Computed values

Sm2FeMoO6 (P21/c); HSE06 hybrid DFT (remark: 4f levels left out); computed band gap 1.4 eV
Cs2Mg3SiAs4 (C222); HSE06 hybrid DFT; computed band gap 1.8 eV
Hf12Ta2Sn (R-3); r2SCAN meta-GGA; computed band gap 0.0 eV
AcLaCl6 (P-6); DD-r²SCANH with spin-orbit coupling; computed band gap 7.3 eV